[GGA-PBEsol] AuAg2In (space group P-3m1): density of states within about 0.2 eV of the Fermi level = 0.298 states/eV per atom, mean Fermi velocity = 10.33 10⁵ m/s, shear modulus (Hill average) = 19.87 GPa, Young's modulus (Hill average) = 56.02 GPa, elastic constant C11 = 118.4 GPa, elastic constant C12 = 94.05 GPa
[r²SCAN] Br₆K₂V, thin film exposing the (111) face, thickness ≈ 12 Å, indices referred to the ordered cell, Ag substituted for the outermost K (remark: doubtful: the average over energy may be far from the value at the Fermi level itself, and can even change the other way): density of states within about 0.2 eV of the Fermi level = 0.503 states/eV per atom
[HSE] (112̄0)-oriented CY₃ surface (space group #166), 8.9 Å thick: density of states within about 0.2 eV of the Fermi level = 0.680 states/eV per atom
[GGA-PBEsol] (100)-oriented CuMg₆Zn surface (space group #139), 11.0 Å thick (remark: doubtful): density of states within about 0.2 eV of the Fermi level = 0.445 states/eV per atom
[DFT-LDA] (010)-oriented Co₂Ge₂La₂N surface (space group #12), 9.8 Å thick: density of states within about 0.2 eV of the Fermi level = 0.875 states/eV per atom
[HISS] Mn3Ga2Al2, (100) film, about 8 Å thick (on the ordered crystal's own axes), with Tl for the outermost Al: density of states within about 0.2 eV of the Fermi level = 0.305 states/eV per atom, spin polarisation near the Fermi level = -10.51 %, largest spin moment on one atom = 4.114 μB
[GGA-PBEsol] (110)-oriented Ir₄Rh surface (space group #87), 4.3 Å thick: density of states within about 0.2 eV of the Fermi level = 1.856 states/eV per atom
[GGA-PBEsol] Ta2RuPt (space group C2/m): density of states within about 0.2 eV of the Fermi level = 0.833 states/eV per atom
[GGA-PBEsol] UNiSb2 (space group P4/nmm): density of states within about 0.2 eV of the Fermi level = 1.942 states/eV per atom, spin polarisation near the Fermi level = 75.19 %, largest spin moment on one atom = 1.669 μB
[GGA-PBEsol] (100)-oriented InNi₅ surface (space group #65), 7.3 Å thick: density of states within about 0.2 eV of the Fermi level = 1.590 states/eV per atom, spin polarisation near the Fermi level = -60.04 %, largest spin moment on one atom = 0.509 μB
[GGA-PBEsol] CaMnSb2 (space group P4/nmm), (101) surface, 4.0 Å film (remark: not the ground state): density of states within about 0.2 eV of the Fermi level = 0.491 states/eV per atom, largest spin moment on one atom = 3.358 μB
[HSE12s] (111)-oriented GaSc₃ surface (space group #221), 10.0 Å thick: density of states within about 0.2 eV of the Fermi level = 0.937 states/eV per atom
[GGA-PBEsol] (100)-oriented InPt₂Pu₂ surface (space group #127), 11.3 Å thick (remark: not the ground state): density of states within about 0.2 eV of the Fermi level = 3.319 states/eV per atom, spin polarisation near the Fermi level = 82.85 %, largest spin moment on one atom = 5.030 μB
[BEEF-vdW] (100)-oriented Au₂InNi surface (space group #139), 6.1 Å thick: density of states within about 0.2 eV of the Fermi level = 0.599 states/eV per atom
[optB88-vdW] (100)-oriented Au₂GaLaSn surface (space group #129), 6.8 Å thick: density of states within about 0.2 eV of the Fermi level = 0.684 states/eV per atom
[r²SCAN] AgW₅, thin film exposing the (010) face, thickness ≈ 14 Å, indexed as {100} in the underlying cubic cell, Ta substituted for the outermost W: density of states within about 0.2 eV of the Fermi level = 1.083 states/eV per atom